Computed values

[r²SCAN] a-InGaZnO4, O atom (bonded to 2 In and 1 Zn; 3.60 Å from the defect) at an O vacancy holding one H (charge +1; as H on metal; the missing O was bonded to 3 In and 1 Ga; nearest metals Ga at 1.9 Å, In at 2.2 Å, In at 2.4 Å, In at 2.6 Å and Ga at 3.6 Å) (remark: not checked against measurements; a learned potential made the glass; without the cell's charged background, about 0.2 eV higher per unit of positive charge; with the core hole its sign may differ): initial-state O 1s core-level shift (CLS) from the mean O binding energy in the defect-free film = -0.36 eV, initial-state O 1s core-level binding energy shift relative to the same atom in the defect-free structure = 0.05 eV